Simulation summary

We ran DFT-r2SCAN on the (310) facet of tetragonal Er2 Mg1 Si2 (P4/mbm) and found that its γ_surf is 1.46 J/m².

We ran DFT-r2SCAN on the (100) facet of orthorhombic Mg3 S1 Se2 (Cmc21) and found that its γ_surf is 0.53 J/m².

We ran DFT-r2SCAN on the (40-1) surface of VAs2 (C2/m) and found that its γ_surf is 1.23 J/m².

We ran DFT-r2SCAN on the (01-15) facet of rhombohedral C2 Nb2 Ti1 (R-3m) and found that its γ_surf is 2.25 J/m².

We ran DFT-r2SCAN on the (100) facet of monoclinic Ti1 W4 (C2/m) and found that its γ_surf is 3.24 J/m².

We ran DFT-r2SCAN on the (104) facet of tetragonal Co4 Fe1 Mn3 (P4/mmm) and found that its γ_surf is 2.48 J/m².

When the (130) facet of orthorhombic Ba1 Mg5 Tl2 (Immm) is calculated with DFT-r2SCAN, the γ_surf is 0.70 J/m².

When the (201) surface of Cu4Al (P213) is calculated with DFT-r2SCAN, the γ_surf is 1.72 J/m².

We ran DFT-r2SCAN on the (111) surface of BaIn6Sn (P4/mmm) and found that its γ_surf is 0.50 J/m².

We ran DFT-r2SCAN on the (31-1) surface of Mg2Sn2Sb3N (C2) and found that its γ_surf is 0.42 J/m².

We ran DFT-r2SCAN on the (001) surface of Zr4TiN5 (I4/m) and found that its γ_surf is 1.52 J/m².

We ran DFT-r2SCAN on the (110) facet of orthorhombic Cd1 Cu1 Ga1 S3 (C2221) and found that its γ_surf is 0.51 J/m².